Simulation summary

Q: What does HSE06 on r2SCAN geometries give for an O atom (bonded to 2 In and 2 Zn; 2.88 Å from the defect) at an O vacancy holding two H (charge 0; as two H on metals; the missing O was bonded to 3 In and 1 Zn; nearest metals In at 2.1 Å, In at 2.1 Å, Zn at 2.3 Å, In at 2.5 Å and Zn at 2.9 Å) in a-In–Ga–Zn–O with cation ratio In:Ga:Zn = 3:1:1 (remark: such values missed their lab check; a learned potential made the glass)?
A: The ¹⁷O quadrupole coupling constant (C_Q) is 2.86 MHz.